Computed values

crystal & space group & system & functional & remark & result \\
\hline
MgPtAl5 & #123 & - & LAK & - & mean density of states in a window of roughly ±0.4 eV centred on EF 0.304 states/eV per atom \\
HfTa2NbN4 & P3m1 & (11-20) surface, 6.0 Å film & DFT-LDA & - & workfunction 3.82 eV \\
V4W & R-3m & (10-11) surface, 10.6 Å film & DFT-LDA & doubtful: it includes the strain energy of another functional's geometry & surface energy 3.21 J/m^2 \\
BaRhPd2Ga4 & #166 & neutral interstitial barium, 32-site supercell & EV93 & - & mean density of states in a window of roughly ±0.4 eV centred on EF 0.413 states/eV per atom \\
Ir2Ni & - & (001) film, about 12 Å thick ({110} on the underlying cubic axes), with Cu for the outermost Ir & rev-vdW-DF2 & - & mean density of states in a window of roughly ±0.2 eV centred on EF 1.261 states/eV per atom \\
Sc6RuBi2 & #189 & - & HSE06 hybrid DFT & - & mean density of states in a window of roughly ±0.4 eV centred on EF 0.714 states/eV per atom \\
Ga5NPAs3 & #8 & (010) face, 5.7 Å thick & r2SCAN meta-GGA & - & conduction band minimum below the vacuum level 4.56 eV \\
MgHg3SeTe3 & R3m & - & HSE06 hybrid DFT & - & computed E_gap (HOMO-LUMO) 0.164 eV \\
Ba2PrSbO6 & #148 & (10-10) face, 3.5 Å thick & PBEsol+SOC & - & conduction band minimum below the vacuum level 3.17 eV \\
magnesium telluride (MgTe) & #166 & bismuth substituting for tellurium, 1-in-14 replacement & r²SCAN+D3(BJ) & - & substitutional energy 2.54 eV \\
Sr3Cu9Al2 & #12 & iron substituting for copper (4-fold site), 1-in-18 replacement & r²SCAN+rVV10 & - & mean density of states in a window of roughly ±0.4 eV centred on EF 0.427 states/eV per atom; DOS spin polarization near EF -4.06 %; max. atomic spin moment ms 2.919 Bohr magnetons \\
Ti5Fe4Ga & P4/mmm & - & HSE06 hybrid DFT & doubtful: it includes the strain energy of another functional's geometry & ΔEf -0.06 eV atom⁻¹ \\
barium bismuth oxyborate (BaBiBO4) & #12 & neutral interstitial oxygen, 42-atom cell, μi = μi(pure element) & MACE-MPA-0 (machine-learned potential) & - & formation energy 0.40 eV \\
CoMgIn3 & #221 & - & DFT (PBEsol) & - & compression modulus 59 GPa \\
CaMgSb2 & #59 & neutral antimony-on-magnesium antisite, 32-atom cell, μi = μi(pure element) & DFT (PBEsol) & - & formation energy 1.88 eV \\
Sc2AlNbO7 & Cm & (010) surface, 4.4 Å film & HSE06 hybrid DFT & - & E_vac − E_VBM 6.55 eV \\